{"formula": "W", "sg": "Im-3m", "case": "vacancy-trapped iodine, iodine with 14 W in its first coordination shell", "xc": "PBEsol on rescaled r2SCAN geometries", "remark": "not checked against measurements; the small cell strains the interstitial, raising its energy", "E_b of interstitial I to the vacancy (no ZPE, E_b > 0 for attraction) [eV]": 12.87, "I–vacancy binding energy (relative to interstitial I, positive for attraction, with r2SCAN ZPE correction) [eV]": 12.89}